Q: What does DFT-PBEsol give for Nd2PtPdP2 [P-6m2, no. 187] (keeping the La2PtPdP2 lattice)?
A: The total magnetic moment per atom is 1.07 μ_B/atom.

Task: estimate the DFT-r2SCAN result for alpha-Sr2VO4 [I4/mmm] (+2.4% biaxial strain in the (100) plane).
Answer: total magnetic moment per atom 0.14 μ_B/atom

Task: estimate the DFT-r2SCAN result for Ba2CrSbO6 [Fm-3m, no. 225] ((111) in-plane biaxial strain of -0.75%).
Answer: total magnetic moment per atom 0.30 μ_B/atom

Task: estimate the DFT-r2SCAN result for Ba2SrRuO6 [I4/m, no. 87] ((001) in-plane biaxial strain of -1%) (remark: not the ground state).
Answer: total magnetic moment per atom 0.20 μ_B/atom

Task: estimate the DFT (LDA) result for MoIrNiZn [I-4m2, no. 119] (keeping the TaIrNiZn lattice).
Answer: total magnetic moment per atom 0.00 μ_B/atom

Q: What does DFT (LDA) give for Sc3CoIrSn [I4/mmm, no. 139]?
A: The total magnetic moment per atom is 0.00 μ_B/atom.

Q: What does DFT-HSE06 give for MoRuIrO6 [P3m1, no. 156] ((0001) in-plane biaxial strain of -0.5%)?
A: The total magnetic moment per atom is 0.21 μ_B/atom.

Q: What does DFT-r2SCAN give for Li2CrInO4 [C2/m, no. 12]?
A: The total magnetic moment per atom is 0.00 μ_B/atom.

Q: What does r2SCAN0 give for rhombohedral GdOF?
A: The total magnetic moment per atom is 2.33 μ_B/atom.

Q: What does DFT (LDA) give for Fe8B3C [P422, no. 89]?
A: The total magnetic moment per atom is 1.18 μ_B/atom.

Q: What does PBEsol+SOC give for CrAgSe4 [P2/m, no. 10]?
A: The total magnetic moment per atom is 0.00 μ_B/atom.

Q: What does DFT-HSE06 give for YMn2Pb2 [I4/mmm] (remark: not the ground state)?
A: The total magnetic moment per atom is 1.66 μ_B/atom.

Task: estimate the DFT-PBEsol result for CrMn2Ga [Fm-3m] (+1.2% biaxial strain in the (001) plane) (remark: doubtful).
Answer: total magnetic moment per atom 0.25 μ_B/atom

Q: What does DFT-r2SCAN give for CoTe [P63/mmc] (on the lattice of CrTe)?
A: The total magnetic moment per atom is 1.00 μ_B/atom.

Q: What does r2SCAN+D3(BJ)+SOC give for VSe2 [P63/mmc, no. 194] (keeping the VS2 lattice)?
A: The total magnetic moment per atom is 0.31 μ_B/atom.

Task: estimate the r2SCAN+rVV10 result for ScPt2Ni [Cmmm, no. 65].
Answer: total magnetic moment per atom 0.16 μ_B/atom